DFT results

As<sub>2</sub>LaLi<sub>3</sub>(01-13) slab (space group #164) | r2SCAN+rVV10 | surface energy per unit area: 0.85 J/m²
Au<sub>8</sub>Mn(100) slab (space group #139) | r2SCAN+rVV10 | surface energy per unit area: 1.40 J/m²
Ge<sub>2</sub>MgO<sub>7</sub>Sr<sub>2</sub> melilite(101) slab | r2SCAN+rVV10 | surface energy per unit area: 1.13 J/m²
AlFe<sub>14</sub>Mn(011) slab (space group #65) | DFT (r2SCAN) | surface energy per unit area: 2.24 J/m²